DFT results

Q: What does HSE06 + one-dimensional multiphonon theory give for C<sub>Si</sub>–C<sub>Si</sub> in β-trisilicon tetranitride (net spin moment: 0 μB for charge 0, 1 μB for charge -1, metastable defect configuration for charge 0) (remark: one charge is never the lowest (negative U); the pair isn't bound at some charges; other routes probably dominate; such values missed their lab check badly, and real capture can be far faster)?
A: The direct MPE electron capture cross section at 300 K (initial charge 0) is 8.5e-22 cm², the direct MPE electron capture cross section at 150 K (initial charge 0) is 8.9e-22 cm², the direct MPE electron capture cross section at 450 K (initial charge 0) is 1.4e-21 cm², the electron capture coefficient C<sub>n</sub> at 300 K by direct multiphonon capture, initial charge state 0 is 1.2e-14 cm³/s, the activation energy of the electron capture cross-section near 300 K, charge state 0 is 0.02 eV and the direct non-radiative multiphonon capture cross-section for holes at 300 K, defect initially in charge state -1 is 1.9e-20 cm².

Task: estimate the r2SCAN + one-dimensional multiphonon theory with HSE06 coupling result for vanadium replacing silicon neighboring chlorine replacing carbon in 4H-carborundum [P6<sub>3</sub>mc] (on the quasi-cubic site of C and the quasi-cubic site of Si, net spin 1 μB at charge +3 and 2 μB at charge +2) (remark: other routes probably dominate; the repulsion is overstated; such values missed their lab check badly, and real capture can be far faster).
Answer: direct non-radiative multiphonon capture cross-section for holes at 300 K, defect initially in charge state +2 4.9e-22 cm²

Task: estimate the r2SCAN + one-dimensional multiphonon theory with HSE06 coupling result for Li<sub>Ga</sub>–B<sub>Ga</sub> in wurtzite gallium mononitride (net spin moment: 1 μB for charge +1, 0 μB for charge 0, metastable defect configuration for charge 0) (remark: the same atoms are lower as another defect; the spin is unsure; the carrier changes its orbital on the way; from an extrapolated curve; such values missed their lab check badly, and real capture can be far faster).
Answer: direct non-radiative multiphonon capture cross-section for holes at 300 K, defect initially in charge state 0 2.8e-15 cm²

Q: What does r2SCAN + one-dimensional multiphonon theory with HSE06 coupling give for a Mg<sub>In</sub> center in bixbyite diindium trioxide (In site in a shell of 6 O, mean radius 2.19 Å, charge states 0 and -1 with net moments of 1 μB and 0 μB respectively, the -1 state being metastable) (remark: the same atoms are lower as another defect; such values missed their lab check badly, and real capture can be far faster)?
A: The direct MPE electron capture cross section at 300 K (initial charge 0) is 2.6e-18 cm².